DFT results

[r²SCAN+U and HSE06] potassium copper chromium fluoride (KCuCrF6) (P2_1/c): high-frequency relative permittivity = 2.26, ionic dielectric constant = 5.61, refractive index n = 1.50, birefringence = 0.026, reflectance in the transparent region below the gap = 0.041, α_el = 8.56 Å³ per formula unit